{"compound": "wurtzite GaN alloyed with Li and Si at 12.5% and 25% of the cation sites, respectively", "system": "zero pressure, one Ga₃₀Si₁₂Li₆N₄₈ SQS", "method": "r²SCAN+rVV10", "remark": "not checked against measurements", "open-circuit longitudinal sound velocity along the c axis [km s⁻¹]": 8.66}
{"compound": "wurtzite-structure GaN with 33.3% of its cation sites occupied by Sc", "system": "zero pressure, one Ga₃₂Sc₁₆N₄₈ SQS", "method": "r2SCAN meta-GGA", "remark": "not checked against measurements", "open-circuit longitudinal sound velocity along the c axis [km s⁻¹]": 7.13}
{"compound": "wurtzite AlN with Sc on 27.1% of the cation sites", "system": "(0001) film at -1% biaxial strain, one quasi-random Al35Sc13N48 cell", "method": "DFT (PBEsol)", "remark": "not checked against measurements", "open-circuit longitudinal sound velocity along the c axis [km s⁻¹]": 9.13}
{"compound": "wurtzite-structure Ga₀.₇₅Sc₀.₂₅N with 12.5% of its cation sites occupied by B", "system": "zero pressure, one Ga₃₀Sc₁₂B₆N₄₈ SQS", "method": "r2SCAN meta-GGA", "remark": "not checked against measurements", "open-circuit longitudinal sound velocity along the c axis [km s⁻¹]": 7.44}
{"compound": "wurtzite AlN alloyed with Ca and Hf at 16.7% and 16.7% of the cation sites, respectively", "system": "(0001) thin film under 0% biaxial strain, one quasirandom Al₃₂Ca₈Hf₈N₄₈ supercell", "method": "DFT (PBEsol)", "remark": "not checked against measurements", "open-circuit longitudinal sound velocity along the c axis [km s⁻¹]": 7.07}
{"compound": "wurtzite AlN alloyed with Ca and Ti at 8.33% and 8.33% of the cation sites, respectively", "system": "zero pressure, one Al₄₀Ca₄Ti₄N₄₈ SQS", "method": "r²SCAN+rVV10", "open-circuit longitudinal sound velocity along the c axis [km s⁻¹]": 9.92}
{"compound": "wurtzite ZnO with Cd on 41.7% of the cation sites", "system": "stress-free, one quasi-random Zn28Cd20O48 cell", "method": "r2SCAN meta-GGA", "remark": "not checked against measurements; the gap is narrow, which makes responses unsure", "open-circuit longitudinal sound velocity along the c axis [km s⁻¹]": 5.47}
{"compound": "wurtzite-structure Zn₀.₆₇Mg₀.₃₃O with 4.17% of its cation sites occupied by Ca", "system": "zero pressure, one Zn₃₀Mg₁₆Ca₂O₄₈ SQS", "method": "HSE06 hybrid DFT", "remark": "not checked against measurements", "open-circuit longitudinal sound velocity along the c axis [km s⁻¹]": 6.74}
{"compound": "wurtzite AlN with Mg on 16.7% of the cation sites and Si on 16.7% of the cation sites", "system": "(0001) film at -1% biaxial strain, one quasi-random Al32Mg8Si8N48 cell", "method": "DFT-LDA", "remark": "not checked against measurements", "open-circuit longitudinal sound velocity along the c axis [km s⁻¹]": 10.79}
{"compound": "wurtzite AlN alloyed with Zn and Si at 16.7% and 16.7% of the cation sites, respectively", "system": "(0001) thin film under 0% biaxial strain, one quasirandom Al₃₂Zn₈Si₈N₄₈ supercell", "method": "r²SCAN+rVV10", "remark": "not checked against measurements", "open-circuit longitudinal sound velocity along the c axis [km s⁻¹]": 10.33}
{"compound": "wurtzite-structure AlN with 16.7% of its cation sites occupied by Lu", "system": "zero pressure, one Al₄₀Lu₈N₄₈ SQS", "method": "r2SCAN meta-GGA", "open-circuit longitudinal sound velocity along the c axis [km s⁻¹]": 8.20}
{"compound": "wurtzite-structure AlN with 25% of its cation sites occupied by Sc", "system": "zero pressure, one Al₃₆Sc₁₂N₄₈ SQS", "method": "HSE06 hybrid DFT", "open-circuit longitudinal sound velocity along the c axis [km s⁻¹]": 9.37}
{"compound": "wurtzite-structure ZnO with 66.7% of its cation sites occupied by Mg", "system": "zero pressure, one Mg₃₂Zn₁₆O₄₈ SQS", "method": "DFT (PBEsol)", "remark": "not checked against measurements", "open-circuit longitudinal sound velocity along the c axis [km s⁻¹]": 7.15}
{"compound": "wurtzite-structure Al₀.₆₇Sc₀.₃₃N with 4.17% of its cation sites occupied by Lu", "system": "zero pressure, one Al₃₀Sc₁₆Lu₂N₄₈ SQS", "method": "HSE06 hybrid DFT", "open-circuit longitudinal sound velocity along the c axis [km s⁻¹]": 8.20}
{"compound": "wurtzite AlN alloyed with Mg and Si at 8.33% and 8.33% of the cation sites, respectively", "system": "(0001) thin film under +1% biaxial strain, one quasirandom Al₄₀Mg₄Si₄N₄₈ supercell", "method": "r²SCAN+rVV10", "remark": "not checked against measurements", "open-circuit longitudinal sound velocity along the c axis [km s⁻¹]": 10.71}
{"compound": "wurtzite GaN with B on 16.7% of the cation sites", "system": "(0001) film at +3% biaxial strain, one quasi-random Ga40B8N48 cell", "method": "r2SCAN meta-GGA", "remark": "not checked against measurements", "open-circuit longitudinal sound velocity along the c axis [km s⁻¹]": 8.34}
{"compound": "wurtzite AlN alloyed with In and La at 12.5% and 12.5% of the cation sites, respectively", "system": "zero pressure, one Al₃₆In₆La₆N₄₈ SQS", "method": "r²SCAN+rVV10", "open-circuit longitudinal sound velocity along the c axis [km s⁻¹]": 8.28}
{"compound": "wurtzite-structure AlN with 8.33% of its cation sites occupied by Gd", "system": "zero pressure, one Al₄₄Gd₄N₄₈ SQS", "method": "DFT (PBEsol)", "open-circuit longitudinal sound velocity along the c axis [km s⁻¹]": 9.28}
{"compound": "wurtzite AlN alloyed with Ca and Ti at 8.33% and 8.33% of the cation sites, respectively", "system": "(0001) thin film under +3% biaxial strain, one quasirandom Al₄₀Ca₄Ti₄N₄₈ supercell", "method": "DFT-LDA", "remark": "not checked against measurements", "open-circuit longitudinal sound velocity along the c axis [km s⁻¹]": 8.99}
{"compound": "wurtzite GaN alloyed with Zn and Si at 8.33% and 8.33% of the cation sites, respectively", "system": "(0001) thin film under 0% biaxial strain, one quasirandom Ga₄₀Zn₄Si₄N₄₈ supercell", "method": "r²SCAN+rVV10", "remark": "not checked against measurements", "open-circuit longitudinal sound velocity along the c axis [km s⁻¹]": 8.21}
{"compound": "wurtzite-structure GaN with 20.8% of its cation sites occupied by B", "system": "zero pressure, one Ga₃₈B₁₀N₄₈ SQS", "method": "HSE06 hybrid DFT", "remark": "not checked against measurements", "open-circuit longitudinal sound velocity along the c axis [km s⁻¹]": 8.47}
{"compound": "wurtzite-structure Al₀.₇₅Sc₀.₂₅N with 4.17% of its cation sites occupied by La", "system": "zero pressure, one Al₃₄Sc₁₂La₂N₄₈ SQS", "method": "DFT-LDA", "open-circuit longitudinal sound velocity along the c axis [km s⁻¹]": 8.72}
{"compound": "wurtzite AlN with Sc on 33.3% of the cation sites", "system": "(0001) film at +2% biaxial strain, one quasi-random Al32Sc16N48 cell", "method": "DFT (PBEsol)", "remark": "not checked against measurements", "open-circuit longitudinal sound velocity along the c axis [km s⁻¹]": 8.17}
{"compound": "wurtzite AlN with 4.17% Zn on the cation sublattice and 4.17% O on the anion sublattice", "system": "zero pressure, one Al₄₆Zn₂N₄₆O₂ SQS", "method": "HSE06 hybrid DFT", "open-circuit longitudinal sound velocity along the c axis [km s⁻¹]": 10.87}
{"compound": "wurtzite GaN alloyed with Zn and Ti at 8.33% and 8.33% of the cation sites, respectively", "system": "(0001) thin film under +2% biaxial strain, one quasirandom Ga₄₀Zn₄Ti₄N₄₈ supercell", "method": "DFT (PBEsol)", "remark": "not checked against measurements", "open-circuit longitudinal sound velocity along the c axis [km s⁻¹]": 7.36}
{"compound": "wz-AlN with O impurities on 6.25% of anion lattice sites, compensated by vacancies on 2.08% of cation lattice sites", "system": "(0001) film, biaxial misfit strain 0%, Al₄₇N₄₅O₃ computational cell", "method": "r²SCAN+rVV10", "remark": "not checked against measurements", "open-circuit longitudinal sound velocity along the c axis [km s⁻¹]": 10.98}
{"compound": "Si-doped wurtzite AlN with Si on 6.25% of cation sites and charge-compensating vacancies on 2.08% of cation sites", "system": "(0001) thin film under +1% biaxial strain, one quasirandom Al₄₄Si₃N₄₈ supercell", "method": "r²SCAN+rVV10", "remark": "not checked against measurements", "open-circuit longitudinal sound velocity along the c axis [km s⁻¹]": 10.86}
{"compound": "wurtzite Zn0.67Mg0.33O with Li on 8.33% of the cation sites and compensating vacancies on 4.17% of the O sites", "system": "stress-free, one quasi-random Zn28Mg16Li4O46 cell", "method": "DFT (PBEsol)", "remark": "not checked against measurements", "open-circuit longitudinal sound velocity along the c axis [km s⁻¹]": 6.47}
{"compound": "wurtzite GaN alloyed with Li and Ta at 8.33% and 8.33% of the cation sites, respectively", "system": "zero pressure, one Ga₄₀Li₄Ta₄N₄₈ SQS", "method": "HSE06 hybrid DFT", "remark": "not checked against measurements", "open-circuit longitudinal sound velocity along the c axis [km s⁻¹]": 6.81}
{"compound": "wurtzite GaN with Zn on 8.33% of the cation sites and Si on 8.33% of the cation sites", "system": "stress-free, one quasi-random Ga40Zn4Si4N48 cell", "method": "r2SCAN meta-GGA", "remark": "not checked against measurements", "open-circuit longitudinal sound velocity along the c axis [km s⁻¹]": 8.17}
{"compound": "wurtzite Al₀.₆₇Sc₀.₃₃N doped with Zn on 12.5% of cation sites and charge-compensated by vacancies on 4.17% of the N sites", "system": "zero pressure, one Al₂₆Sc₁₆Zn₆N₄₆ SQS", "method": "HSE06 hybrid DFT", "open-circuit longitudinal sound velocity along the c axis [km s⁻¹]": 7.96}
{"compound": "Y-doped wurtzite ZnO with Y on 8.33% of cation sites and charge-compensating vacancies on 4.17% of cation sites", "system": "zero pressure, one Zn₄₂Y₄O₄₈ SQS", "method": "DFT-LDA", "remark": "not checked against measurements", "open-circuit longitudinal sound velocity along the c axis [km s⁻¹]": 5.96}